{"formula": "4H-SiC", "case": "pair made of a native C interstitial and a substitutional Sc impurity at the Si site, 4H polytype, charge 0, spin 1/2, on the quasi-cubic site of Si, about Cs symmetry, nucleus: C with 1 C at 1.29 Å, 1 Si at 1.75 Å and 1 Sc at 2.18 Å, part of the defect, 1.29 Å from the atom with the most spin", "xc": "hybrid DFT (HSE06)", "A_iso(¹³C) [MHz]": 23.9, "¹³C anisotropic hyperfine parameter b (A∥ = a + 2b) [MHz]": 22.8, "spin-up minus spin-down electron count in the atom's Voronoi cell [electrons]": 0.227, "integrated s spin density inside the atomic PAW sphere [electrons]": 0.007, "net p-electron spin within the atom's projector augmented-wave sphere [electrons]": 0.107}
{"formula": "chlorinated (-111) surface of monoclinic HfO2 carrying 2.3 terminal (singly bonded) and 6.9 bridging Cl per nm²", "case": "surface Hf atom (bonded to 5 O and Cl, and to F of the adsorbate; 2.8 Å below the adsorbate-free surface's top heavy atom) beside reacted HF (split into F (on Hf) and H (on Cl)), 0.76 nm⁻² coverage", "xc": "r2SCAN on r2SCAN+rVV10 geometries", "remark": "other products may be lower", "Bader effective charge of hafnium in the ground state [e]": 2.60, "final-state partial charge on Hf from Bader analysis, including the charge of the core hole [e]": 2.74}